DFT (PBEsol) predicts that BaMgCu (space group P-6m2) has a density of states within about 0.2 eV of the Fermi level of 0.653 states/eV per atom, a mean Fermi velocity of 5.105 10⁵ m/s, a shear modulus (Hill average) of 4.57 GPa, a Young's modulus (Hill average) of 12.99 GPa, an elastic constant C11 of 38.32 GPa and an elastic constant C12 of 36.21 GPa.
PBEsol+SOC gives Ti<sub>3</sub>Mn<sub>2</sub>Fe (space group P4/mmm) (-3% (001) biaxial strain) a density of states within about 0.2 eV of the Fermi level of 0.854 states/eV per atom and a largest spin moment on one atom of 0.027 μB.
hybrid DFT (HSE06) predicts that Ti5VNiPd (space group Pmm2) has a density of states within about 0.2 eV of the Fermi level of 0.664 states/eV per atom.
DFT (PBEsol) gives W<sub>2</sub>Ti (space group Cmmm) a density of states within about 0.2 eV of the Fermi level of 1.091 states/eV per atom, a Drude plasma energy (mean over directions) of 6.841 eV and a resistivity times mean free path, ρλ (mean over directions) of 5.888 10⁻¹⁶ Ω m².
SCAN predicts that ordered Hf<sub>0.75</sub>Ti<sub>0.25</sub>C (space group P4/mmm) has a density of states within about 0.2 eV of the Fermi level of 0.129 states/eV per atom.
DFT (LDA) gives Ag4Al3 (space group Immm) (+2% biaxial strain in the (001) plane) a density of states within about 0.2 eV of the Fermi level of 0.284 states/eV per atom.
PBEsol+SOC gives NbSTe (space group P3m1) (fixed VSTe cell) a density of states within about 0.2 eV of the Fermi level of 0.794 states/eV per atom.
DFT (r2SCAN) predicts that TaMoAu<sub>2</sub> (space group Pmmm) (fixed TaMoIr<sub>2</sub> cell) has a density of states within about 0.2 eV of the Fermi level of 0.836 states/eV per atom, a mean Fermi velocity of 3.851 10⁵ m/s, a Drude plasma energy (mean over directions) of 5.718 eV and a resistivity times mean free path, ρλ (mean over directions) of 7.920 10⁻¹⁶ Ω m².
rMS-RPBEl gives Ni2Te (space group Cmcm) (+1.5% biaxial strain in the (010) plane, other dimensions held) a density of states within about 0.2 eV of the Fermi level of 1.100 states/eV per atom.
DFT (r2SCAN) gives ZrFe<sub>4</sub>Au (space group F-43m) (-1% (001) biaxial strain) a density of states within about 0.2 eV of the Fermi level of 0.435 states/eV per atom, a spin polarisation near the Fermi level of -19.59 %, a largest spin moment on one atom of 2.636 μB, an energy relative to the unstrained cell of 2.210 meV/atom and a mean in-plane stress, positive in tension of -2.611 GPa.
SCAN gives omega-Ti (-0.75% [0001] uniaxial strain) a density of states within about 0.2 eV of the Fermi level of 0.851 states/eV per atom, a mean Fermi velocity of 2.239 10⁵ m/s, an energy relative to the unstrained cell of 1.039 meV/atom and a uniaxial stress, positive in tension of -1.898 GPa.
r2SCAN+SOC predicts that ordered Ga<sub>0.25</sub>In<sub>0.75</sub>As (space group P2/m) (at p = 6 GPa) has a density of states within about 0.2 eV of the Fermi level of 0.328 states/eV per atom.
DFT (PBEsol) predicts that SrAu (space group R-3m) has a density of states within about 0.2 eV of the Fermi level of 0.539 states/eV per atom, a mean Fermi velocity of 5.729 10⁵ m/s, a shear modulus (Hill average) of 9.38 GPa, a Young's modulus (Hill average) of 25.12 GPa, an elastic constant C11 of 68.78 GPa and an elastic constant C12 of 48.67 GPa.
hybrid DFT (HSE06) gives HfZrNbN2 (space group R3m) a density of states within about 0.2 eV of the Fermi level of 0.298 states/eV per atom.
TASK predicts that Zr3Al (space group P63/mmc) has a density of states within about 0.2 eV of the Fermi level of 0.741 states/eV per atom.
DFT (PBEsol) gives NiSiGe (space group Pmn2<sub>1</sub>) (fixed PtSiGe cell) a density of states within about 0.2 eV of the Fermi level of 0.470 states/eV per atom.
r2SCAN+rVV10 gives Hf<sub>4</sub>InC<sub>2</sub>Se (space group P-6m2) a density of states within about 0.2 eV of the Fermi level of 0.165 states/eV per atom.
hybrid DFT (HSE06) gives ZnSi<sub>3</sub> (space group P-6m2) a density of states within about 0.2 eV of the Fermi level of 0.340 states/eV per atom and a mean Fermi velocity of 12.12 10⁵ m/s.
DFT (r2SCAN) gives Cu3Au-type Pt<sub>3</sub>Sn (-0.5% (111) biaxial strain) a density of states within about 0.2 eV of the Fermi level of 0.290 states/eV per atom, a mean Fermi velocity of 3.225 10⁵ m/s, an energy relative to the unstrained cell of 0.842 meV/atom and a mean in-plane stress, positive in tension of -1.677 GPa.
r2SCAN+SOC gives Ba2TaSnO6 (space group P4/mmm) (-1.5% uniaxial strain along [110]) a density of states within about 0.2 eV of the Fermi level of 0.116 states/eV per atom, an energy relative to the unstrained cell of 2.290 meV/atom and a uniaxial stress, positive in tension of -3.393 GPa.
r2SCAN+SOC gives Ti<sub>2</sub>Pb (space group Cmcm) a density of states within about 0.2 eV of the Fermi level of 1.158 states/eV per atom.
hybrid DFT (HSE06) gives CsCl-type TiCo a density of states within about 0.2 eV of the Fermi level of 0.300 states/eV per atom, a spin polarisation near the Fermi level of 62.13 % and a largest spin moment on one atom of 1.679 μB.
hybrid DFT (HSE06) predicts that HfRuCoP2 (space group I-4m2) has a density of states within about 0.2 eV of the Fermi level of 0.287 states/eV per atom.
r2SCAN-L predicts that La<sub>2</sub>Ge<sub>2</sub>Se (space group R-3m) (shear strain of +2.25% between the [0001] and [11-20] directions) (remark: doubtful: the cell isn't fully relaxed) has a density of states within about 0.2 eV of the Fermi level of 0.370 states/eV per atom, an energy relative to the unstrained cell of 1.692 meV/atom and a shear stress of 0.956 GPa.